Compound & System & Functional & Remark & Result \\
\hline
interstitial O in the subsurface of Si-terminated ZrSi2(021) & c < a < b setting, O coverage 1.6 nm⁻², lowest-energy site at depth 2.58–5.16 Å & RPBE on rescaled rev-vdW-DF2 geometries & the same calculation in rev-vdW-DF2 missed its lab check on pure metals & absorption energy (O taken from gaseous H2O minus H2, negative if exothermic) 1.25 eV; energy relative to O on the surface 2.33 eV \\
interstitial B in the subsurface of Si-terminated tetragonal WSi2(112) & 1.2 B nm⁻², minimum-energy site for 2.15 Å ≤ depth ≤ 4.3 Å & BEEF-vdW on rescaled rev-vdW-DF2 geometries & the same calculation in rev-vdW-DF2 missed its lab check on pure metals & absorption energy (B taken from gaseous BH3 minus 3/2 H2, negative if exothermic) -0.03 eV \\